{"formula": "Na-doped SnSe (10^18.63 cm⁻³) grown at 500 °C with an anion share of 1", "xc": "VASP (PBEsol with hybrid band edges)", "remark": "in holes, at the solubility limit", "base-10 logarithm of the doping limit per cm³": 20.05}
{"formula": "Ge, doped with 10^19.84 cm⁻³ Ga, grown at 700 °C", "xc": "VASP (PBEsol with hybrid band edges)", "remark": "in holes, at the solubility limit", "base-10 logarithm of the doping limit per cm³": 20.49}
{"formula": "SiC (polytype 4H, dopant Al, dopant concentration 10^17/cm³, growth temp. 2200 °C, anion share 0.8)", "xc": "VASP (PBEsol with hybrid band edges)", "remark": "in holes, at the solubility limit", "base-10 logarithm of the doping limit per cm³": 17.88}
{"formula": "GaAs, doped with 10^18.8 cm⁻³ Be, grown at 800 °C with anion share 0.6", "xc": "HSE (33% exact exchange) defect energies in mass action", "remark": "in holes, at the solubility limit", "base-10 logarithm of the doping limit per cm³": 19.95}
{"formula": "Li-doped ZnTe (10^20.3 cm⁻³) grown at 1000 °C with an anion share of 1", "xc": "Our DFT code (r2SCAN)", "remark": "in holes, at the solubility limit", "base-10 logarithm of the doping limit per cm³": 20.51}